DFT results

r2SCAN run on barium calcium beryllium antimonide BaCaBeSb2 in Cmc2_1, No. 36 finished: heat of formation = -0.90 eV atom⁻¹
RPA@r²SCAN run on scandium boride Sc2B in P-3m1, No. 164 finished: heat of formation = -0.02 eV atom⁻¹
rev-vdW-DF2 run on GaBNAs in P-6m2, No. 187 finished: heat of formation = 0.16 eV atom⁻¹
PET-MAD-S 1.6 (machine-learned potential) run on In2Ge2Ga2Te3Se3 in Amm2, No. 38 finished: heat of formation = -0.27 eV atom⁻¹
r2SCAN run on BaAg2GeS2Te2 in C2, No. 5 finished: heat of formation = -0.76 eV atom⁻¹
PBEsol run on GeSn2Te3 in P-3m1, No. 164 finished: heat of formation = -0.22 eV atom⁻¹
PBEsol run on SnSi4Ge2C in Pm finished: heat of formation = 0.26 eV atom⁻¹
PET-OMAD-S (machine-learned potential) run on ordered Cd0.75Hg0.25Pt in I4/mmm, No. 139 finished: heat of formation = -0.26 eV atom⁻¹